| crystal | symmetry | method | result |
|---|---|---|---|
| Sc6IrGa2 | Immm, #71 | r²SCAN | formation energy per atom -0.60 eV atom⁻¹ |
| CuCo4S8 | F-43m, #216 | r²SCAN | colour parameter L* 70; color coordinate a* -4; b* value -5; colour coordinate C* (CIELAB) 6 |
| AcBeBrF4 | C2/m, #12 | r²SCAN + spin-orbit coupling | r2SCAN+SOC band gap 4.62 eV |
| CuMgV2O7 | P2/c, #13 | r²SCAN+U | formation energy per atom -2.23 eV atom⁻¹ |